{"compound": "SiO₂ (amorphous, dried, strained and exposed Si, free OH: 1.4/nm²)", "system": "O atom (bonded to C and Si, and to Si of the surface) of intact adsorbed Si(OEt)4, coverage 0.69 per nm²", "method": "r²SCAN+rVV10", "remark": "one small patch, and a learned potential made the glass; the surface is metastable, as it has a lower form; at best metastable, as a reacted form is lower", "d(O–C) [angstrom]": 1.51, "d(O–Si) [angstrom]": 1.71, "adsorbate–surface O–Si bond length [angstrom]": 1.83, "height above the topmost non-hydrogen atom of the adsorbate-free surface [angstrom]": 0.2}
{"compound": "bixbyite Y₂O₃(111) fluorinated to 3.1 bridge-bonded F atoms nm⁻²", "system": "O atom (in CHO2; bonded to C, and to 2 Y of the surface) of reacted HCOOH (split into CHO2 (on Y) and H (on O)), coverage 0.52 per nm²", "method": "r²SCAN+rVV10", "remark": "other products may be lower", "d(O–C) [angstrom]": 1.27, "distance from O to the nearest surface Y atom [angstrom]": 2.59, "distance from O to the farthest surface Y atom bonded to it [angstrom]": 2.60, "height above the topmost non-hydrogen atom of the adsorbate-free surface [angstrom]": 0.2}
{"compound": "fluorinated m-HfO₂(1̄11) slab with 18.3 F atoms per nm² of surface", "system": "O atom (bonded to C; one of 5 alike) of intact adsorbed dicobalt hexacarbonyl tert-butylacetylene, coverage 0.76 per nm²", "method": "r²SCAN+rVV10", "remark": "the surface is metastable, as it has a lower form; a bond of the surface opens", "d(O–C) [angstrom]": 1.14, "height above the topmost non-hydrogen atom of the adsorbate-free surface [angstrom]": 1.6}
{"compound": "clean (111)-oriented Cu₂O surface", "system": "O atom (bonded to C, and to Cu of the surface; accepting an H bond from O) of intact adsorbed acetylacetone (enol), coverage 0.81 per nm²", "method": "r²SCAN+rVV10", "remark": "another termination may be more stable; the surface is metastable, as it has a lower form; includes a rearrangement of the slab", "d(O–C) [angstrom]": 1.27, "adsorbate–surface O–Cu bond length [angstrom]": 1.85, "acceptor···H separation in the H bond accepted from O–H [angstrom]": 2.17, "height above the topmost non-hydrogen atom of the adsorbate-free surface [angstrom]": 1.1}
{"compound": "bare Ta(110)", "system": "O atom (bonded to C; one of 2 alike) of intact adsorbed Mo(CO)6, coverage 0.81 per nm²", "method": "r²SCAN+rVV10", "d(O–C) [angstrom]": 1.15, "height above the topmost non-hydrogen atom of the adsorbate-free surface [angstrom]": 4.4}